Computed values

With Boltzmann equation in r2SCAN, we obtain for Co4 Ga11 Zn1 (P2/m) a proportion of κL due to wave-like phonon tunnelling at room temperature (Boltzmann equation, r2SCAN) of 15.67 % and a mean fractional phonon linewidth ⟨Γ/ω⟩ at room temperature from r²SCAN of 2.9 %.

Calculations on fluorite CeO2 with Boltzmann equation in r2SCAN yield a proportion of κL due to wave-like phonon tunnelling at room temperature (Boltzmann equation, r2SCAN) of 3.70 %, a lattice thermal conductivity anisotropy ratio κ_max/κ_min at room temperature (BTE, r2SCAN) of 1.00, a r2SCAN BTE phonon thermal conductivity κph in the direction of poorest heat conduction at room temperature of 13.95 W/(m K), a mean relative phonon linewidth at room temperature (BTE, r2SCAN) of 2.23 % and an isotropic average of the lattice thermal conductivity at room temperature at the r2SCAN level of 13.95 W/(m K). Experiment gives it a thermal conductivity of 11.7 W/(m K) (320 K, sample density 6.20 g/cm3).

Calculations on cubic GaSb with Boltzmann equation in r2SCAN+rVV10 yield a proportion of κL due to wave-like phonon tunnelling at room temperature (Boltzmann equation, r2SCAN) of 0.00 %, a lattice thermal conductivity anisotropy ratio κ_max/κ_min at room temperature (BTE, r2SCAN) of 1.00, a r2SCAN BTE phonon thermal conductivity κph in the direction of poorest heat conduction at room temperature of 37.15 W/(m K), a mean relative phonon linewidth at room temperature (BTE, r2SCAN) of 0.50 % and a r2SCAN BTE lattice thermal conductivity at room temperature, averaged over x, y and z of 37.15 W/(m K). In the lab, GaSb (F-43m) shows a thermal conductivity of 32 W/(m K).

With Boltzmann equation in r2SCAN, we obtain for Ga1 Mg2 N4 P1 (Pmn21) a proportion of κL due to wave-like phonon tunnelling at room temperature (Boltzmann equation, r2SCAN) of 0.49 %, a lattice thermal conductivity anisotropy ratio κ_max/κ_min at room temperature (BTE, r2SCAN) of 1.52, a lattice thermal conductivity along the least conductive direction at room temperature (r2SCAN) of 33.1 W/(m K), a mean relative phonon linewidth at room temperature (BTE, r2SCAN) of 0.56 % and a r2SCAN BTE lattice thermal conductivity at room temperature, averaged over x, y and z of 43.46 W/(m K).

Calculations on Be1 Te2 Zn1 (P-4m2) with Boltzmann equation in r2SCAN+rVV10 yield a proportion of κL due to wave-like phonon tunnelling at room temperature (Boltzmann equation, r2SCAN) of 0.19 %, a lattice thermal conductivity anisotropy ratio κ_max/κ_min at room temperature (BTE, r2SCAN) of 1.20, a r2SCAN BTE phonon thermal conductivity κph in the direction of poorest heat conduction at room temperature of 18.86 W/(m K), a mean relative phonon linewidth at room temperature (BTE, r2SCAN) of 0.50 % and a r2SCAN BTE lattice thermal conductivity at room temperature, averaged over x, y and z of 21.38 W/(m K).

Calculations on rhombohedral LaOF (R-3m) with Boltzmann equation in r2SCAN yield a proportion of κL due to wave-like phonon tunnelling at room temperature (Boltzmann equation, r2SCAN) of 3.00 %, a lattice thermal conductivity anisotropy ratio κ_max/κ_min at room temperature (BTE, r2SCAN) of 1.64, a r2SCAN BTE phonon thermal conductivity κph in the direction of poorest heat conduction at room temperature of 4.98 W/(m K), a mean relative phonon linewidth at room temperature (BTE, r2SCAN) of 2.20 % and an isotropic average of the lattice thermal conductivity at room temperature at the r2SCAN level of 7.1 W/(m K).

Calculations on Cu1 In3 Se5 (P1) with Boltzmann equation in r2SCAN yield a proportion of κL due to wave-like phonon tunnelling at room temperature (Boltzmann equation, r2SCAN) of 3.00 %, a κL,max/κL,min (r2SCAN, 300 K) of 1.3, a lattice thermal conductivity along the least conductive direction at room temperature (r2SCAN) of 2.67 W/(m K), a mean fractional phonon linewidth ⟨Γ/ω⟩ at room temperature from r²SCAN of 2.2 % and a r2SCAN BTE lattice thermal conductivity at room temperature, averaged over x, y and z of 3.11 W/(m K).

Calculations on scheelite SrWO4 with Boltzmann equation in r2SCAN yield a proportion of κL due to wave-like phonon tunnelling at room temperature (Boltzmann equation, r2SCAN) of 8.07 %, a lattice thermal conductivity anisotropy ratio κ_max/κ_min at room temperature (BTE, r2SCAN) of 1.05, a r2SCAN BTE phonon thermal conductivity κph in the direction of poorest heat conduction at room temperature of 3.01 W/(m K), a mean relative phonon linewidth at room temperature (BTE, r2SCAN) of 2.24 % and an isotropic average of the lattice thermal conductivity at room temperature at the r2SCAN level of 3.11 W/(m K). Experiment gives SrWO4 (I41/a) a thermal conductivity of 3 W/(m K) (single crystal, 298 K).

With Boltzmann equation in r2SCAN+rVV10, we obtain for Ba1 S3 Sn2 (P21/m) a proportion of κL due to wave-like phonon tunnelling at room temperature (Boltzmann equation, r2SCAN) of 22.77 %, a lattice thermal conductivity anisotropy ratio κ_max/κ_min at room temperature (BTE, r2SCAN) of 1.09, a r2SCAN BTE phonon thermal conductivity κph in the direction of poorest heat conduction at room temperature of 0.91 W/(m K), a mean relative phonon linewidth at room temperature (BTE, r2SCAN) of 3.59 % and a r2SCAN BTE lattice thermal conductivity at room temperature, averaged over x, y and z of 0.94 W/(m K).

Calculations on Gd3AlO (Pm-3m) with Boltzmann equation in r2SCAN yield a proportion of κL due to wave-like phonon tunnelling at room temperature (Boltzmann equation, r2SCAN) of 1.23 % and a mean relative phonon linewidth at room temperature (BTE, r2SCAN) of 0.77 %.

Calculations on Bi1 Rh1 S1 (P213) with Boltzmann equation in r2SCAN+rVV10 yield a proportion of κL due to wave-like phonon tunnelling at room temperature (Boltzmann equation, r2SCAN) of 0.23 %, a lattice thermal conductivity anisotropy ratio κ_max/κ_min at room temperature (BTE, r2SCAN) of 1.00, a r2SCAN BTE phonon thermal conductivity κph in the direction of poorest heat conduction at room temperature of 29.06 W/(m K), a mean relative phonon linewidth at room temperature (BTE, r2SCAN) of 0.49 % and a r2SCAN BTE lattice thermal conductivity at room temperature, averaged over x, y and z of 29.06 W/(m K).

With Boltzmann equation in r2SCAN, we obtain for Ba3 In2 O6 (I4/mmm) a proportion of κL due to wave-like phonon tunnelling at room temperature (Boltzmann equation, r2SCAN) of 15.31 %, a lattice thermal conductivity anisotropy ratio κ_max/κ_min at room temperature (BTE, r2SCAN) of 1.38, a r2SCAN BTE phonon thermal conductivity κph in the direction of poorest heat conduction at room temperature of 1.89 W/(m K), a mean relative phonon linewidth at room temperature (BTE, r2SCAN) of 5.58 % and an isotropic average of the lattice thermal conductivity at room temperature at the r2SCAN level of 2.4 W/(m K).